Within DFT-r2SCAN, Cu at the Mg position (Cu_Mg) (12-fold site) in In2ZnMg6 (P-62m) (1 in 18) is found to have an a of 8.042 Å, a c of 3.374 Å, an average bond length at the dopant site (12 nearest neighbors) of 3.004 Å and a ΔV/V (per-atom volumes) of -2.206 %.

Within DFT-PBEsol, the neutral Zr vacancy (V_Zr) (site 2 of 2) in InZr3 (I4/mmm) (36-atom cell, Zr-rich) is found to have an E_form of 2.10 eV.

Zn at the Au position (Zn_Au) in Bi2Au2NaK3 (Pm) (1 in 8) was studied in DFT-r2SCAN, where its a equals 6.285 Å, its b lattice parameter equals 6.459 Å, its c equals 6.866 Å and its ΔV/V (per-atom volumes) equals 0.255 %.

The (110) face of VCo (Pm-3m) (12.1 Å film) was studied in SevenNet-l3i5 (machine-learned potential), where its E_surf equals 2.46 J/m2.

The neutral Al vacancy (V_Al) (site 4 of 5) in Al5Ag4Ni (Pm) (40-atom cell, from the pure elements) was studied in WC (remark: doubtful: it includes the strain energy of another functional's geometry), where its E_form equals 0.70 eV.

Within DFT-PBEsol, the (110) face of Ir3Ru (P4/mmm) (3.8 Å film) is found to have a density of electronic states g(E) within roughly 0.2 eV on either side of the Fermi level of 1.726 states/eV per atom.

The (11-20) surface of SrMgGa4 (P-6m2) (6.6 Å film) was studied in DFT-r2SCAN, where its E_surf equals 0.73 J/m2.

Within DFT-r2SCAN, AlGaZr6 (P-6m2) is found to have a density of electronic states g(E) within roughly 0.4 eV on either side of the Fermi level of 0.839 states/eV per atom.

Li at the Mg position (Li_Mg) in Ni2LaMgP2 (P-3m1) (1 in 4) was studied in DFT-HSE06, where its density of electronic states g(E) within roughly 0.4 eV on either side of the Fermi level equals 0.328 states/eV per atom.

Within sX-LDA, the (11-20) face of LiN3 (R-3m) (6.5 Å film) is found to have an electron affinity of 2.07 eV.

The (11-20) face of TaZr3C2N2 (R-3m) (8.0 Å film) was studied in SG4 (remark: doubtful: it includes the strain energy of another functional's geometry), where its E_surf equals 3.26 J/m2.

Within SevenNet-0 (machine-learned potential), a neutral Ir-on-Ge antisite defect (Ir_Ge) in half-Heusler IrNbGe (48-atom cell, from the pure elements) is found to have an E_form of 0.89 eV.

A nanosheet of SnTiHfS6 (R3) (1 layer) was studied in r²SCAN+D3(BJ) (remark: doubtful), where its me* equals 0.56 m_e.

Ti at the In position (Ti_In) in WZ InAs (1 in 18) was studied in DFT-PBEsol (remark: doubtful: the moment doesn't fit the electron count, so bands are partly filled on this k-mesh), where its total magnetization of the cell equals 0.750 Bohr magnetons and its largest on-site spin moment equals 0.566 Bohr magnetons.

Within DFT-r2SCAN, the (110) face of W2VSi6 (I4/mmm) (9.0 Å film) is found to have a density of electronic states g(E) within roughly 0.2 eV on either side of the Fermi level of 0.581 states/eV per atom.

The (001) face of AuScCaTe3 (P2_1/m) (9.6 Å film) was studied in DFT-PBEsol, where its E_surf equals 0.27 J/m2.

Zn2CdMgO4 (Cmmm) was studied in DFT-r2SCAN, where its a equals 6.217 Å, its b lattice parameter equals 8.736 Å and its c equals 3.080 Å.

Within vdW-DF2, Mg3SiO (Imma) is found to have an enthalpy of formation of -1.12 eV per atom.

The neutral Ti vacancy (V_Ti) (next to 10 Si, 2 Ti and 2 W) in WTi3GeSi7 (P2) (36-atom cell) was studied in r²SCAN+SOC, where its density of electronic states g(E) within roughly 0.4 eV on either side of the Fermi level equals 0.325 states/eV per atom.

Lu substituting for Mg in AlB2-type MgB2 (P6/mmm) (1 in 24) was studied in DFT-HSE06, where its density of electronic states g(E) within roughly 0.4 eV on either side of the Fermi level equals 0.177 states/eV per atom.

Zn at the Al position (Zn_Al) (site 2 of 2) in Al4Ga3N7 (R-3m) (25% Zn) was studied in DFT (LDA) (remark: doubtful: the moment doesn't fit the electron count, so bands are partly filled on this k-mesh), where its total magnetization of the cell equals 0.517 Bohr magnetons and its largest on-site spin moment equals 0.207 Bohr magnetons.

Within DFT-r2SCAN, the (11-20) face of Sn2Pd3Mg2 (R3m) (9.0 Å film) is found to have a density of electronic states g(E) within roughly 0.2 eV on either side of the Fermi level of 0.398 states/eV per atom.

A neutral B vacancy in Ru2NiB2 (P4/mbm) (40-atom cell) was studied in SG4, where its density of electronic states g(E) within roughly 0.4 eV on either side of the Fermi level equals 0.655 states/eV per atom.

Within DFT-r2SCAN, a substitutional Mn impurity (Mn_Ti) in fcc Ti (1 in 27) is found to have an a of 4.107 Å, an average bond length at the dopant site (12 nearest neighbors) of 2.911 Å and a ΔV/V (per-atom volumes) of -0.445 %.